With MACE-MPA-0 (machine-learned potential), we obtain for a 2D sheet of SbScSe2Te (biaxially strained in plane by +1%) an elastic strain energy of 1.523 meV atom⁻¹ and a mean in-plane 2D stress (positive = tensile) of 0.836 N/m.